Calculated properties

| Compound | System | Theory | Remark | Result |
|---|---|---|---|---|
| V_O near the a-ZrO₂/a-Al₂O₃ interface | 5.4 Å into the amorphous ZrO2 from interface 1, at a site bonded to 3 Zr | HISS | one site in one model; a metastable level in HSE06; the same calculation in HSE06 missed its lab check | thermodynamic transition level ε(+1/0) relative to the valence band maximum of amorphous ZrO₂ 4.59 eV |
| V_O near the a-ZrO₂/a-SiO₂ interface | 3.1 Å into the amorphous SiO2 from interface 1, at a site bonded to 2 Si | DFT-r2SCAN | one site in one model; the same calculation in HSE06 missed its lab check | thermodynamic transition level ε(+2/0) relative to the valence band maximum of amorphous ZrO₂ 2.03 eV |